Computed values

vdW-DF-C09 run on CoAg6 (R-3m) (remark: doubtful: it includes the strain energy of another functional's geometry) finished: E_f = 0.25 eV atom⁻¹
SCAN+rVV10 run on Tl2O2ClBr (Pmm2) finished: volume = 21.9 Å^3/atom